Calculated properties

NbSi4Ti3 (No. 47), V_Si⁰ (site 2 of 2), 32 atoms per supercell / PBEsol / mean radial displacement of the defect's first coordination shell (positive outward) -0.028 Å / largest host-atom relaxation distance 0.109 Å
LuN (Fm-3m), (001) surface, 11.9 Å film / PBE / electron affinity 3.06 eV
elemental ruthenium, film, in (0001) orientation,, thickness ~8 Å, Co replacing the outermost Ru atoms / vdW-DF / magnetic moment per atom 0.78 μB per atom
Ru2ScSi2Ta (No. 31), Ta_Ru⁰ (site 1 of 2), 24-atom cell, μi = μi(pure element) / PBE / E_form 1.61 eV
BN2Sb (No. 164), C_N (next to 3 B), 1 out of 16 / rev-vdW-DF2 / net spin magnetization integrated over the cell 1 μB / largest single-site spin moment (m_max) 0.274 μB
orthorhombic tridymite (silicon(IV) oxide) (No. 20), Ga_Si, x_Ga = 25% / PBE / unit cell dimension a 5.193 Å / unit-cell edge length b 8.939 Å / lattice constant c 8.762 Å / mean dopant–neighbour distance over the 4 closest atoms 1.836 Å / per-atom volume change ΔV/V0 7.637 %
AgAl6AuLa2 (No. 35), Cd_Al (next to 1 Ag and 4 Al), 1 out of 18 / RPBE / DOS near EF (about ±0.4 eV) 0.320 states/eV per atom
TiCrC2 (R-3m), Fe substituting for Cr, 1 in 7 / PBEsol / unit cell dimension a 2.941 Å / lattice constant c 14.31 Å / mean dopant–neighbour distance over the 6 closest atoms 2.025 Å / per-atom volume change ΔV/V0 -0.012 %
Al2N3Ti (No. 59) / PBEsol / DOS near EF (about ±0.4 eV) 0.167 states/eV per atom
Si2CGe (P3m1) / GFN1-xTB (tight binding) / DOS near EF (about ±0.4 eV) 0.092 states/eV per atom
CaCdO2 (No. 123), V_O⁰ (next to 4 Ca and 2 Cd), 32-atom cell, μi = μi(pure element) / r²SCAN+D4 (remark: doubtful: it includes the strain energy of another functional's geometry) / E_form 5.33 eV
AgAs2NiSr (No. 119) / PBEsol / V/N 19.1 Å³/atom